DFT results

Q: What does rev-vdW-DF2 give for the I-precovered (4.8 atoms/nm²) Si termination of tetragonal WSi2(112) with one W adatom added (surface cell area 1.24 nm²)?
A: The nearest-neighbour W_ads–Si_surf distance is 2.51 angstrom and the shortest W_ads–W_surf distance is 3.25 angstrom.